triclinic PdCrF₆ (P1̄)
functional: r2SCAN+U
average vibrational frequency of the palladium atoms: 220 cm⁻¹
average vibrational frequency of the chromium atoms: 329 cm⁻¹
average vibrational frequency of the fluorine atoms: 316 cm⁻¹

trigonal WO₃N₂H₄ (P3₂21)
functional: r2SCAN+U and r2SCAN+U+rVV10
remark: has imaginary modes
ε∞: 3.58
index of refraction: 1.89
birefringence Δn: 0.139
below-bandgap Fresnel reflectance: 0.095
electronic dipole polarizability: 9.69 Å³ per formula unit
largest ωLO among the polar modes: 3397 cm⁻¹

rhombohedral HgIn₄P₄S (R3m), calculated at 600 K
functional: r2SCAN+rVV10
median velocity of phonons carrying heat along the best-conducting direction: 1.4 km s⁻¹
median phonon lifetime (heat-carrying modes, κ_max direction): 6.2 ps

monoclinic BaF₄ (P2₁/m)
functional: r2SCAN
average vibrational frequency of the barium atoms: 86 cm⁻¹
average vibrational frequency of the fluorine atoms: 246 cm⁻¹

wurtsalt ZnZrN2 (P3m1)
functional: r2SCAN
remark: signs depend on the cell's orientation
second-harmonic generation coefficient d22: -11.2 pm/V
second-harmonic generation coefficient d33: 9.32 pm/V
second-harmonic generation coefficient d31: 5.70 pm/V

hexagonal La₃AuGeSe₇ (P6₃), calculated at 300 K
functional: r2SCAN+rVV10
median free path ℓ of the phonons that carry heat: 37 nm
median phonon group velocity (heat-carrying modes): 1.9 km s⁻¹
median τ of heat-carrying phonons: 20 ps

scheelite-type NaTcO4 (I41/a)
functional: r2SCAN
energy above hull (E_hull): 0.0 meV atom⁻¹
cohesion energy: 4.89 eV atom⁻¹
density: 3.74 g/cm3

cubic BaGe₂S₅ (Fd3̄m), conduction electrons
functional: r2SCAN + spin-orbit coupling
thermoelectric power at 300 K and a carrier density of 1e+18 cm⁻³: -615 μV/K
thermoelectric power at 300 K and a carrier density of 1e+19 cm⁻³: -417 μV/K
thermoelectric power at 300 K and a carrier density of 1e+20 cm⁻³: -220 μV/K
thermoelectric power at 300 K and a carrier density of 1e+21 cm⁻³: -49 μV/K